formula  space group  system  theory  remark  result  experimental value
diamond (C)  -  -  an optimally tuned hybrid (PBE-based)  -  excess of the minimum direct energy gap over Eg as predicted by the optimally tuned hybrid 1.71 eV; tuned short-range exact-exchange mixing parameter 29.2 %; ⟨r²⟩ − ⟨r⟩² of the Wannier function used for tuning 0.78 Å²  -
Sc2SbTe  R-3m, No. 166  -  r2SCAN  -  crystal density 5.51 g/cm3; energy relative to competing phases 34 meV per atom; cohesive energy 4.45 eV atom⁻¹; DOS at EF 0.53 per eV per atom  -
hcp Ni  P63/mmc  -  r2SCAN  -  B0 214 GPa  Ni (Fm-3m): bulk modulus = 177.3 GPa (soft)
CaGe3Se4  Pm, No. 6  -  HSEsol  -  calculated smallest valence-to-conduction band separation at the same k-point 0.82 eV; crystal density 5.06 g/cm3  -
Ba2U2O7  Imma  -  r2SCAN+U  the magnetic order is undecided  maximum atomic magnetic moment μ_max 0.90 Bohr magnetons; μ0M 0.00 T; ferromagnetic stabilization energy relative to the lowest competing magnetic order -3 meV per magnetic atom  -
Pd2Si  I4/mmm  (112) surface  r2SCAN  -  surface energy γ 1.26 J/m²  -
Al2PbO4  Ama2, No. 40  -  r2SCAN  -  r2SCAN phonon thermal conductivity κph in the direction of best heat conduction at 300 K 2.75 W/m·K  -
RhNiTeO6  P42nm, No. 102  -  HSE06  -  phonon mean free path at 50% cumulative lattice thermal conductivity at 300 K (BTE, HSE06) 94.0 nm; relative weight of the four-phonon channel in the scattering of phonons that carry heat, from HSE06-based Boltzmann transport at 300 K 2.6 %  -
Ni5Fe4  I4/mmm, No. 139  -  r2SCAN  -  shear modulus G 85 GPa; elastic modulus 224 GPa  -
AlBaBO4  R3, No. 146  -  r2SCAN  -  formation energy per atom -3.09 eV atom⁻¹  -
InMgLi  P3m1, No. 156  -  r2SCAN  -  crystal density 3.91 g/cm3; energy relative to competing phases 46 meV per atom; cohesive energy 2.12 eV atom⁻¹; DOS at EF 0.25 per eV per atom  -
BeZn3Se4  I-42m, No. 121  -  Boltzmann equation in the hybrid HSE06  -  relative coherence contribution to the lattice thermal conductivity at 300 K (BTE, HSE06) 0.77 %; anisotropy factor κ_lat(max)/κ_lat(min) at T = 300 K from the BTE with the HSE06 hybrid functional 1.02; LTC in the most thermally resistive direction at 300 K from the phonon Boltzmann equation at the HSE06 level 14.89 W/m·K; average phonon broadening relative to mode frequency at 300 K from the BTE with the HSE06 hybrid functional 0.65 %; average lattice thermal conductivity at 300 K (HSE06) 15.1 W/m·K  -
CaPdGe  Pnma  -  r2SCAN  -  magnetization M 0.00 μB per atom  -
Cu3Li2  P-1, No. 2  -  r2SCAN+rVV10  -  cell volume per atom 13.0 A^3/atom  -
NbTi3C4  Pm-3m, No. 221  -  r2SCAN  -  magnetization M 0.00 μB per atom  -
Ga5MnV  Cmmm, No. 65  -  r2SCAN  -  cell volume per atom 15.0 A^3/atom  -